Calculated properties

cubic MgYAuPb [F-43m, cubic], +1% biaxial strain in the (001) plane by MS2 (remark: doubtful) -> energy relative to the unstrained cell 0.067 meV/atom
monoclinic Zn₆S₅Te [Cm, monoclinic], -1% uniaxial strain along [100] by PET-OMAD-S (machine-learned potential) -> energy relative to the unstrained cell 0.548 meV/atom, uniaxial stress, positive in tension -0.817 GPa
monoclinic Mo₂SSe₂Te [Pm, monoclinic], -2% uniaxial strain along [010] by rev-vdW-DF2 -> energy relative to the unstrained cell 4.586 meV/atom, uniaxial stress, positive in tension -3.471 GPa
trigonal InGaS₂ [P-3m1, trigonal], -0.75% biaxial strain in the (0001) plane by PBE+D3(BJ) -> energy relative to the unstrained cell 1.025 meV/atom, mean in-plane stress, positive in tension -0.835 GPa
MnFeCoNi [Pmm2], -0.8% biaxial strain in the (001) plane by MEAM (force field) -> energy relative to the unstrained cell 1.325 meV/atom, mean in-plane stress, positive in tension -2.315 GPa
OII-HfO₂, +1% biaxial strain in the (010) plane by MACE-MPA-0+D3(BJ) (machine-learned potential) -> energy relative to the unstrained cell 2.988 meV/atom, mean in-plane stress, positive in tension 4.744 GPa
orthorhombic Sn₄GeSi₃ [Pmm2, orthorhombic], +2.4% biaxial strain in the (010) plane, other dimensions held by r2SCAN -> energy relative to the unstrained cell 13.44 meV/atom, mean in-plane stress, positive in tension 3.198 GPa
Cd4S3Te [Amm2], +3% biaxial strain in the (010) plane by PET-OMat-S (machine-learned potential) -> energy relative to the unstrained cell 11.59 meV/atom, mean in-plane stress, positive in tension 2.200 GPa
orthorhombic Ge₃Si₅ [Pmm2, orthorhombic], +3% biaxial strain in the (001) plane, other dimensions held by Tersoff (force field) -> energy relative to the unstrained cell 22.58 meV/atom, mean in-plane stress, positive in tension 5.402 GPa
InGa2P3 [I-4m2], -2.4% uniaxial strain along [100] by MACE-MPA-0 (machine-learned potential) -> energy relative to the unstrained cell 4.383 meV/atom, uniaxial stress, positive in tension -2.582 GPa
Li6O2ClBr [P4/mmm], +3.6% uniaxial strain along [001] by PBE -> energy relative to the unstrained cell 2.846 meV/atom, uniaxial stress, positive in tension 2.158 GPa
monoclinic MgTiO₃ [C2/m, monoclinic], +1% biaxial strain in the (001) plane by rigid-ion Morse (force field) -> energy relative to the unstrained cell 1.295 meV/atom, mean in-plane stress, positive in tension 1.875 GPa